First-principles data

At the r2SCAN level, hydrogen at the Σ9 (221)[1-10] symmetric tilt grain boundary in bcc tungsten (most favorable segregation site, 1 solute per 0.90 nm²) shows a shortest H-W distance from the solute of 1.97 Å, a Bader charge of the H solute of -0.48 e and a Voronoi volume of the H solute of 11.0 Å³.